compound; symmetry; functional; computed band gap [eV]
tetragonal Cu8PdPt; No. 83; r²SCAN; 0.00